Computed values

When an O atom (bonded to W) of gaseous tetrafluorooxotungsten (WOF4) (isolated molecule) is calculated with r2SCAN+rVV10, the oxygen–tungsten bond length is 1.68 Å.